Calculations on ZrVGe (space group P4/nmm) with PBEsol yield a unit cell dimension a of 3.684 angstrom, a c-axis length of 7.270 angstrom, a density of 7.232 g/cc, a mean NN distance of 2.626 angstrom and a mean Ge–neighbor distance (9 nearest neighbors) of 2.675 angstrom.
With r2SCAN, we obtain for AlSbO₄ (aluminum antimonate) (space group P2/c) a unit cell dimension a of 4.463 angstrom, a b of 5.453 angstrom, a c-axis length of 4.928 angstrom, a density of 5.892 g/cc, a mean NN distance of 1.910 angstrom and a β (conventional cell) of 90.21 deg.